Calculated properties

Compound	Space group	System	Method	Remark	Formation energy [eV]
β-Po	-	neutral interstitial carbon atom, pure-element reservoirs, 32-atom supercell	GGA-PBEsol	-	5.2
cubic BaSrAgSb	F-43m	neutral antisite silver on the strontium sublattice, pure-element reservoirs, 32-atom supercell	PBEsol+D3(BJ)	doubtful: it includes the strain energy of another functional's geometry	3.0